Computed values

| formula | space group | method | mean distance from Si to its 6 nearest neighbours [Å] |
|---|---|---|---|
| SnSi3O8 | C2/m | DFT-PBEsol | 1.810 |
| Sn2SiGeO8 | Immm | DFT (LDA) | 1.820 |
| TiSi3O8 | Immm | DFT-PBEsol | 1.804 |